Computed values

rock-salt ScSe (Fm-3m), In substituting for Sc, 1 in 16 by DFT (PBEsol) -> density of states within about 0.4 eV of the Fermi level 0.555 states/eV per atom
ordered InP0.5Sb0.5 (P3m1), Si substitutional on P (Si_P), 1-in-9 replacement by rev-vdW-DF2 -> density of states within about 0.4 eV of the Fermi level 0.141 states/eV per atom
La6GeAs3S2 (P-1), Si substitutional on As (Si_As) (site 2 of 2), 1-in-9 replacement by SG4 -> density of states within about 0.4 eV of the Fermi level 0.304 states/eV per atom
InCuY4 (P21/m), Sr substitutional on Y (Sr_Y) (12-fold site), 1-in-16 replacement by mBEEF -> density of states within about 0.4 eV of the Fermi level 0.912 states/eV per atom